Computed values

Hg3Zn2Se2Te3 (Cm), (010) surface, 8.7 Å film by r2SCAN => electron affinity 4.11 eV